We ran HSE06 with spin–orbit coupling on hole transport in orthorhombic LaGaO₃ (space group Pnma, #62) and found that its 300 K Seebeck coefficient when doped to 1e+18 carriers per cubic centimeter is 777 μV K⁻¹, its 300 K Seebeck coefficient when doped to 1e+19 carriers per cubic centimeter is 578 μV K⁻¹, its 300 K Seebeck coefficient when doped to 1e+20 carriers per cubic centimeter is 382 μV K⁻¹ and its 300 K Seebeck coefficient when doped to 1e+21 carriers per cubic centimeter is 192 μV K⁻¹.
We ran r2SCAN with spin–orbit coupling on hole transport in SrSn₄Te₅ (space group Immm, #71) (remark: The undoped crystal's own electrons and holes change the coefficient by 10 μV/K or more up to 10¹⁸ per cm³ at 600 K and up to 10¹⁹ at 900 K, and the second set's often at heavier doping and lower temperature too. Those values hang on the gap, and on giving electrons and holes the same relaxation time. r2SCAN usually makes a gap too narrow. HSE06 gives these bands a gap of 0.48 eV) and found that its 300 K Seebeck coefficient when doped to 1e+18 carriers per cubic centimeter is 247 μV K⁻¹, its 300 K Seebeck coefficient when doped to 1e+19 carriers per cubic centimeter is 114 μV K⁻¹, its 300 K Seebeck coefficient when doped to 1e+20 carriers per cubic centimeter is 93 μV K⁻¹ and its 300 K Seebeck coefficient when doped to 1e+21 carriers per cubic centimeter is 27 μV K⁻¹.
We ran DFT-HSE06 on holes in NdCuW2O8 (space group P-1) and found that its 300 K Seebeck coefficient when doped to 1e+18 carriers per cubic centimeter is 656 μV K⁻¹, its 300 K Seebeck coefficient when doped to 1e+19 carriers per cubic centimeter is 459 μV K⁻¹, its 300 K Seebeck coefficient when doped to 1e+20 carriers per cubic centimeter is 265 μV K⁻¹ and its 300 K Seebeck coefficient when doped to 1e+21 carriers per cubic centimeter is 100 μV K⁻¹.
We ran r2SCAN with spin–orbit coupling on hole transport in YWN₃ (space group Ama2, #40) and found that its 300 K Seebeck coefficient when doped to 1e+18 carriers per cubic centimeter is 673 μV K⁻¹, its 300 K Seebeck coefficient when doped to 1e+19 carriers per cubic centimeter is 475 μV K⁻¹, its 300 K Seebeck coefficient when doped to 1e+20 carriers per cubic centimeter is 283 μV K⁻¹ and its 300 K Seebeck coefficient when doped to 1e+21 carriers per cubic centimeter is 118 μV K⁻¹.
When hole transport in Li₄As₂O₇ (space group P-1, #2) is calculated with HSE06 with spin–orbit coupling (remark: The holes are so heavy that they may hop rather than move in bands, which the calculation assumes), the 300 K Seebeck coefficient when doped to 1e+18 carriers per cubic centimeter is 721 μV K⁻¹, the 300 K Seebeck coefficient when doped to 1e+19 carriers per cubic centimeter is 522 μV K⁻¹, the 300 K Seebeck coefficient when doped to 1e+20 carriers per cubic centimeter is 325 μV K⁻¹ and the 300 K Seebeck coefficient when doped to 1e+21 carriers per cubic centimeter is 135 μV K⁻¹.
We ran r2SCAN with spin–orbit coupling on hole transport in monoclinic Li₃BN₂ and found that its 300 K Seebeck coefficient when doped to 1e+18 carriers per cubic centimeter is 647 μV K⁻¹, its 300 K Seebeck coefficient when doped to 1e+19 carriers per cubic centimeter is 449 μV K⁻¹, its 300 K Seebeck coefficient when doped to 1e+20 carriers per cubic centimeter is 254 μV K⁻¹ and its 300 K Seebeck coefficient when doped to 1e+21 carriers per cubic centimeter is 84 μV K⁻¹.
When holes in ZrTi2Ni2Pd2As4 (space group Pm) is calculated with r2SCAN with spin–orbit coupling (remark: The undoped crystal's own electrons and holes change the coefficient by 10 μV/K or more up to 10²⁰ per cm³ at 300 K, up to 10²¹ at 600 K and up to 10²¹ at 900 K, and the second set's often at heavier doping and lower temperature too. Those values, of which some even have their sign reversed, hang on the overlap, and on giving electrons and holes the same relaxation time. r2SCAN can close a real gap), the 300 K Seebeck coefficient when doped to 1e+18 carriers per cubic centimeter is -14 μV K⁻¹, the 300 K Seebeck coefficient when doped to 1e+19 carriers per cubic centimeter is -13 μV K⁻¹, the 300 K Seebeck coefficient when doped to 1e+20 carriers per cubic centimeter is -4 μV K⁻¹ and the 300 K Seebeck coefficient when doped to 1e+21 carriers per cubic centimeter is 33 μV K⁻¹.
We ran r2SCAN with spin–orbit coupling on conduction electrons in elpasolite K₂NaScF₆ (remark: The electrons are so heavy that they may hop rather than move in bands, which the calculation assumes) and found that its 300 K Seebeck coefficient when doped to 1e+18 carriers per cubic centimeter is -863 μV K⁻¹, its 300 K Seebeck coefficient when doped to 1e+19 carriers per cubic centimeter is -665 μV K⁻¹, its 300 K Seebeck coefficient when doped to 1e+20 carriers per cubic centimeter is -467 μV K⁻¹ and its 300 K Seebeck coefficient when doped to 1e+21 carriers per cubic centimeter is -271 μV K⁻¹.
When electrons in MgZr4O9 (space group C2/m) is calculated with r2SCAN with spin–orbit coupling, the 300 K Seebeck coefficient when doped to 1e+18 carriers per cubic centimeter is -581 μV K⁻¹, the 300 K Seebeck coefficient when doped to 1e+19 carriers per cubic centimeter is -383 μV K⁻¹, the 300 K Seebeck coefficient when doped to 1e+20 carriers per cubic centimeter is -190 μV K⁻¹ and the 300 K Seebeck coefficient when doped to 1e+21 carriers per cubic centimeter is -44 μV K⁻¹.
When conduction electrons in vimsite (CaB₂O₂(OH)₄) is calculated with r2SCAN with spin–orbit coupling, the 300 K Seebeck coefficient when doped to 1e+18 carriers per cubic centimeter is -418 μV K⁻¹, the 300 K Seebeck coefficient when doped to 1e+19 carriers per cubic centimeter is -226 μV K⁻¹ and the 300 K Seebeck coefficient when doped to 1e+20 carriers per cubic centimeter is -76 μV K⁻¹.
We ran r2SCAN with spin–orbit coupling on conduction electrons in BaP₂O₆ (space group P2₁2₁2₁, #19) and found that its 300 K Seebeck coefficient when doped to 1e+18 carriers per cubic centimeter is -402 μV K⁻¹, its 300 K Seebeck coefficient when doped to 1e+19 carriers per cubic centimeter is -211 μV K⁻¹ and its 300 K Seebeck coefficient when doped to 1e+20 carriers per cubic centimeter is -69 μV K⁻¹.
When conduction electrons in BaTiO₃ (space group C222₁, #20) is calculated with r2SCAN with spin–orbit coupling, the 300 K Seebeck coefficient when doped to 1e+18 carriers per cubic centimeter is -475 μV K⁻¹, the 300 K Seebeck coefficient when doped to 1e+19 carriers per cubic centimeter is -281 μV K⁻¹, the 300 K Seebeck coefficient when doped to 1e+20 carriers per cubic centimeter is -110 μV K⁻¹ and the 300 K Seebeck coefficient when doped to 1e+21 carriers per cubic centimeter is -52 μV K⁻¹.
We ran r2SCAN with spin–orbit coupling on conduction electrons in alpha-MoSi₂ (remark: The undoped crystal's own electrons and holes change the coefficient by 10 μV/K or more up to 10²¹ per cm³ at 300 K, up to 10²¹ at 600 K and up to 10²¹ at 900 K, and the second set's often at heavier doping and lower temperature too. Those values hang on the overlap, and on giving electrons and holes the same relaxation time. HSE06 gives these bands no gap) and found that its 300 K Seebeck coefficient when doped to 1e+18 carriers per cubic centimeter is 0 μV K⁻¹, its 300 K Seebeck coefficient when doped to 1e+19 carriers per cubic centimeter is 0 μV K⁻¹, its 300 K Seebeck coefficient when doped to 1e+20 carriers per cubic centimeter is 0 μV K⁻¹ and its 300 K Seebeck coefficient when doped to 1e+21 carriers per cubic centimeter is -1 μV K⁻¹.
We ran HSE06 with spin–orbit coupling on conduction electrons in Mg₃HgTe₄ (space group P-43m, #215) and found that its 300 K Seebeck coefficient when doped to 1e+18 carriers per cubic centimeter is -286 μV K⁻¹, its 300 K Seebeck coefficient when doped to 1e+19 carriers per cubic centimeter is -133 μV K⁻¹ and its 300 K Seebeck coefficient when doped to 1e+20 carriers per cubic centimeter is -42 μV K⁻¹.
We ran r2SCAN with spin–orbit coupling on conduction electrons in Cu₂InGaSe₄ (space group I-4, #82) (remark: The undoped crystal's own electrons and holes change the coefficient by 10 μV/K or more up to 10¹⁸ per cm³ at 600 K and up to 10¹⁹ at 900 K, and the second set's often at heavier doping and lower temperature too. Those values hang on the gap, and on giving electrons and holes the same relaxation time. r2SCAN usually makes a gap too narrow. HSE06 gives these bands a gap of 1.03 eV) and found that its 300 K Seebeck coefficient when doped to 1e+18 carriers per cubic centimeter is -145 μV K⁻¹ and its 300 K Seebeck coefficient when doped to 1e+19 carriers per cubic centimeter is -51 μV K⁻¹.
We ran r2SCAN with spin–orbit coupling on hole transport in Sb₂AsSe₂ (space group C2/m, #12) (remark: The undoped crystal's own electrons and holes change the coefficient by 10 μV/K or more up to 10¹⁹ per cm³ at 300 K, up to 10¹⁹ at 600 K and up to 10²⁰ at 900 K, and the second set's often at heavier doping and lower temperature too. Those values, of which some even have their sign reversed, hang on the gap, and on giving electrons and holes the same relaxation time. r2SCAN usually makes a gap too narrow. HSE06 gives these bands a gap of 0.29 eV) and found that its 300 K Seebeck coefficient when doped to 1e+18 carriers per cubic centimeter is 32 μV K⁻¹, its 300 K Seebeck coefficient when doped to 1e+19 carriers per cubic centimeter is 198 μV K⁻¹, its 300 K Seebeck coefficient when doped to 1e+20 carriers per cubic centimeter is 72 μV K⁻¹ and its 300 K Seebeck coefficient when doped to 1e+21 carriers per cubic centimeter is 23 μV K⁻¹.